DFT results

At the rev-vdW-DF2//r²SCAN+rVV10 level, the reaction N-H* + MoF6 → N-MoF5* + HF on a-Si3N4 surface bearing 4.3 NH2 groups and 4.3 NH groups per nm² (in-plane cell area 1.16 nm²) (remark: not checked against measurements; its edge-sharing tetrahedra may be unusually reactive; one patch of a glass that a learned potential made; the slab has a lower form) shows a final-state energy with products adsorbed, relative to reactants at infinite separation of -0.57 eV, a ΔE, separated reactants → separated products of -0.33 eV and a desorption energy of the gaseous by-product of 0.24 eV.
According to rev-vdW-DF2//r²SCAN+rVV10, the reaction aniline → NHPh* + H* (by N-H scission, opening one of the surface's Si-O bonds) on low-cristobalite SiO2(101) carrying 4.9 surface-bound Cl per nm² (in-plane cell area 1.63 nm²) (remark: not checked against measurements) has a final-state energy with products adsorbed, relative to reactants at infinite separation of 0.76 eV.
According to RPBE//rev-vdW-DF2, the reaction Rh(EtCp)(CO)2* → Rh(cyclo[C(CHCH3)CHCHCHCH])(CO)2* + H* on Rh(111) (remark: this method puts whole depositions too far uphill; a ligand is bound by another atom than usual) has an energy of reaction with all species adsorbed separately of 0.07 eV.
According to rev-vdW-DF2//r²SCAN+rVV10, the reaction [C2H5O]* + Hf(NMe2)4 → NMe2* + [C2H5O]Hf(NMe2)3 (Hf(NMe2)4 = tetrakis(dimethylamido)hafnium) at a full inhibitor layer of ethanol (bound by EtOH → C2H5O* + ½ H2; 5.7 per nm²) on pristine Ru(0001) (in-plane cell area 1.57 nm²) (remark: not checked against measurements; the separated products may be too high) has a ΔE, separated reactants → separated products of 0.99 eV.
According to optB88-vdW//rev-vdW-DF2, *HfHNCl → *HfHN + *Cl on the Hf/N-terminated HfN(100) facet (remark: this method puts whole depositions too far uphill; the program warned about an electronic state) has an energy of reaction with all species adsorbed separately of 0.54 eV.
According to r²SCAN+rVV10//rev-vdW-DF2, the surface reaction MoI3_ads → MoI2_ads + I_ads on single-crystal Mo(111) (remark: this method puts whole depositions too far uphill) has an energy of reaction with all species adsorbed separately of 0.00 eV.
According to RPBE//rev-vdW-DF2, *CH3NH2 → *CH3NH + *H on the Al/Ni-terminated NiAl(110) facet (remark: not checked against measurements) has an energy of reaction with all species adsorbed separately of 0.46 eV.
According to HSE06-D3(BJ)//r²SCAN+rVV10, the reaction O-H* + Ru(EtCp)2 → O-Ru(EtCp)* + EtCpH (Ru(EtCp)2 = bis(ethylcyclopentadienyl)ruthenium) at a full inhibitor layer of (dimethylamino)trimethylsilane (bound by SiMe3(NMe2) + H* → SiC3H9* + C2H7N; 3.4 per nm²), less one molecule per cell, on OH/H-terminated Si(100)-(2×1) (one of each per dimer, all OH on the same side of the dimer row) (in-plane cell area 1.18 nm²) (remark: not checked against measurements; the separated products may be too high) has a ΔE, separated reactants → separated products of 2.11 eV.